DFT results

HSE06 gives a pair made of a Ca dopant on an Al site and a Ca dopant on an Al site in α-Al2O3 (charge -1, spin 1/2, about C1 symmetry, nucleus: Al with 6 O at 1.85 to 1.98 Å, 2.76 Å from the atom with the most spin) a quadrupole coupling eQVzz/h of ²⁷Al of -2.63 MHz, a field-gradient asymmetry η of 0.86, a net spin on the atom (in its Voronoi cell) of -0.005 electrons, a net s spin on the atom (in its PAW sphere) of -0.001 electrons, a net p spin on the atom (in its PAW sphere) of -0.002 electrons and a net d spin on the atom (in its PAW sphere) of -0.001 electrons.
DD-PBE0 on HSE06 geometries gives a pair made of a Sc dopant on an Al site and a missing Al atom in w-AlN (charge -1, spin 1, about Cs symmetry, nucleus: Al with 4 N at 1.87 to 1.89 Å, 1.87 Å from the atom with the most spin, mean of 2 alike) a quadrupole coupling eQVzz/h of ²⁷Al of 3.09 MHz and a net spin on the atom (in its Voronoi cell) of -0.001 electrons.